Calculations on trigonal HfSi4C5 [#156] with GFN1-xTB (tight binding) (remark: doubtful) yield a hole conductivity effective mass (directional harmonic mean) of 1.691 m0.
Calculations on bütschliite K2CaC2O6 (+3% equibiaxial strain in (0001)) with mBJ (remark: doubtful) yield a hole conductivity effective mass (directional harmonic mean) of 3.572 m0.
With GGA-PBE, we obtain for a freestanding sheet of InS (uniaxial ΔL/L_0 = +1.5% along the in-plane direction orthogonal to a shortest lattice vector) (remark: doubtful) a hole conductivity effective mass (directional harmonic mean) of 3.333 m0.
With rSCAN, we obtain for cubic AlPb2TaO6 [#225] (in the unit cell of ScPb2TaO6) a hole conductivity effective mass (directional harmonic mean) of 0.801 m0.
With GFN1-xTB (tight binding), we obtain for β-Si3N4 (+3% equibiaxial strain in (11-20)) a hole conductivity effective mass (directional harmonic mean) of 1.680 m0, a strain energy E_s of 21.09 meV per atom and a ⟨σ_∥⟩ (tension positive) of 9.708 GPa.
With GGA-PBEsol, we obtain for Sc2InGa2N5 [R3m] a hole conductivity effective mass (directional harmonic mean) of 0.650 m0.
Calculations on tetragonal Ca2BiNbO6 [#87] with r²SCAN yield a hole conductivity effective mass (directional harmonic mean) of 0.447 m0.
With GFN1-xTB (tight binding), we obtain for hexagonal WMo3S6Se2 [#187] (+2.25% [11-20] uniaxial strain, lateral dimensions fixed) a hole conductivity effective mass (directional harmonic mean) of 1.163 m0, a strain energy E_s of 4.252 meV per atom and a σ (uniaxial, tension positive) of 3.260 GPa.
With r²SCAN, we obtain for Zn2TeSe [P3m1] a hole conductivity effective mass (directional harmonic mean) of 0.288 m0.
With r²SCAN, we obtain for Ba3ZrTi2O9 [Pmm2] (at 16 GPa) (remark: doubtful) a hole conductivity effective mass (directional harmonic mean) of 1.242 m0.
Calculations on monoclinic WMoO6 [#4] with optB88-vdW (remark: doubtful) yield a hole conductivity effective mass (directional harmonic mean) of 1.755 m0.
Calculations on Tl2CdSnTe4 [I-42m] (+1.5% uniaxial strain along [110]) with DFT-LDA yield a hole conductivity effective mass (directional harmonic mean) of 0.459 m0.